First-principles data

Q: What does r2SCAN meta-GGA give for MoCuNi2 in I-4m2?
A: The electronic density of states near the Fermi level (within about 0.2 eV) is 0.947 states/eV per atom, the average vF is 2.292 10⁵ m/s, the Drude plasma energy ħω_p averaged over directions is 3.729 eV, the ħω_p,ab is 4.393 eV, the ħω_p,c is 1.766 eV and the ρ × λ (directional average) is 10.05 10⁻¹⁶ Ω m².

Task: estimate the WC result for V2WSi6 in C222.
Answer: electronic density of states near the Fermi level (within about 0.2 eV) 0.480 states/eV per atom

Q: What does HSE06 hybrid DFT give for Au2GeSTe2 in P3m1?
A: The electronic density of states near the Fermi level (within about 0.2 eV) is 0.375 states/eV per atom.

Task: estimate the WC result for ScAgCd2 in Fm-3m (+0.8% biaxial strain in the (111) plane).
Answer: electronic density of states near the Fermi level (within about 0.2 eV) 0.461 states/eV per atom and average vF 5.631 10⁵ m/s

Q: What does r2SCAN+rVV10 give for Ta2ZrGe6 in C222?
A: The electronic density of states near the Fermi level (within about 0.2 eV) is 0.240 states/eV per atom.

Task: estimate the optB86b-vdW result for LaAl3 in Pm-3m (remark: doubtful).
Answer: electronic density of states near the Fermi level (within about 0.2 eV) 0.493 states/eV per atom and average vF 5.578 10⁵ m/s

Task: estimate the mBEEF result for Y2LaInO in P4/mmm (on the lattice of Y2ScInO).
Answer: electronic density of states near the Fermi level (within about 0.2 eV) 0.505 states/eV per atom

Q: What does HSE06 hybrid DFT give for L12 Fe3Ga (-2% biaxial strain in the (001) plane)?
A: The electronic density of states near the Fermi level (within about 0.2 eV) is 0.344 states/eV per atom, the spin polarisation of the electronic states near the Fermi level is -27.41 %, the largest single-site spin moment (m_max) is 3.054 μB, the total energy per atom referenced to zero strain is -18.35 meV/atom and the mean in-plane normal stress in the tension-positive convention is 1.298 GPa.
In experiments on unstrained Fe3Ga (Fm-3m), the ordered moment is 1.5 μB (for Fe, 298 K, site A).

Task: estimate the BLYP result for Zr2Nb2Cu in I4/mmm.
Answer: electronic density of states near the Fermi level (within about 0.2 eV) 1.174 states/eV per atom

Q: What does HISS give for TaAgZnIn in P4mm (on the lattice of ZrAgZnIn)?
A: The electronic density of states near the Fermi level (within about 0.2 eV) is 0.305 states/eV per atom and the average vF is 5.908 10⁵ m/s.

Q: What does DFT-LDA give for Ni5Ag in Cmmm?
A: The electronic density of states near the Fermi level (within about 0.2 eV) is 1.814 states/eV per atom, the spin polarisation of the electronic states near the Fermi level is -77.27 % and the largest single-site spin moment (m_max) is 0.549 μB.

Task: estimate the DFT-LDA result for Ca2Au3Si in R-3m.
Answer: electronic density of states near the Fermi level (within about 0.2 eV) 0.370 states/eV per atom